crystal, symmetry, system, method, result
CdVO3, "R-3c, No. 167", -, r2SCAN, density ρ 6.62 g cm⁻³; formation energy ΔEcp relative to the most competing phases 57 meV/atom; cohesive energy 4.92 eV per atom; N(EF) 0.39 per eV per atom
Li2CeSe2S, "Cmmm, No. 65", -, r2SCAN, density ρ 3.98 g cm⁻³; formation energy ΔEcp relative to the most competing phases 44 meV/atom; cohesive energy 4.19 eV per atom
Ca6PtO8, "Fm-3m, No. 225", nonmagnetic calculation, r²SCAN+rVV10, density ρ 4.49 g cm⁻³; cohesive energy 5.62 eV per atom
Mn2Cr5O12, "P-1, No. 2", -, r²SCAN+U, density ρ 5.03 g cm⁻³; formation energy ΔEcp relative to the most competing phases 29 meV/atom